DFT results

Formula	Space group	System	Functional	Remark	Result
ordered InGa0.5Al0.5S3(110) surface	C2/c	8.3 Å thick	BLYP	-	electron affinity 3.93 eV
ZrAg2In	P4mm	(110) surface, 9.0 Å film	PBEsol	-	work function 4.16 eV
VCuGa2	P4/mmm	neutral V-on-Ga antisite, 32-atom cell, from the pure elements	PBEsol	-	formation energy 0.61 eV
VTi2N3(010) surface	P21/m	7.4 Å thick	r2SCAN	-	work function 3.24 eV
ordered MoS0.5Se1.5	P3m1	neutral vacancy on the sulfur sublattice, periodic cell with 24 atoms	PBE0@PBE	-	computed widest gap near the Fermi level 1.082 eV; computed gap between filled and empty levels 1.082 eV
GaAu4Hf	Cmmm	-	r2SCAN	-	formation energy -0.37 eV/atom
AlRhRuSi(110) surface	F-43m	6.2 Å thick	r2SCAN	-	mean distance to the nearest neighbour 2.495 Å; distance between the film's outermost nuclei 4.478 Å; shortest distance between two atoms 2.466 Å
Ga6PtSr	P4/mmm	neutral vacancy on the platinum sublattice, 32-site supercell, all Δμ = 0 relative to the elemental phases	HSE06	doubtful: it includes the strain energy of another functional's geometry	formation energy 3.11 eV
Co2Fe	P4/mmm	-	PBEsol+DMFT	-	largest lasting moment of a d shell in the paramagnet 2.362 μB; largest instantaneous moment of a d shell 2.651 μB
HfCu2BaSe4(100) surface	I222	12.6 Å thick	r2SCAN+SOC	-	electron affinity 3.86 eV
Zn2AgSr3Ba3	P31m	substitutional gallium impurity at the zinc site, 1 in every 6 substituted	AM05	-	density of states within about 0.4 eV of the Fermi level 1.078 states/eV per atom
La2VRh3As4	P-4m2	neutral La vacancy, 30-atom cell	PBEsol	-	density of states within about 0.4 eV of the Fermi level 0.603 states/eV per atom; spin polarisation near the Fermi level 8.76 %; net spin moment of the cell 4.809 μB; largest spin moment on one atom 1.473 μB
Mo4W2TaTi2	C2/m	-	PBEsol	-	formation energy -0.13 eV/atom
CuRh3	I4/mmm	-	PBEsol	-	density of states within about 0.4 eV of the Fermi level 1.471 states/eV per atom
AlCsH2	Cmcm	-	HSE06	-	volume 24.0 Å³/atom
In2Pd4Ti3(10-10) surface	P-3m1	15.4 Å thick	WC	-	density of states within about 0.2 eV of the Fermi level 0.851 states/eV per atom; spin polarisation near the Fermi level 12.33 %; largest spin moment on one atom 0.830 μB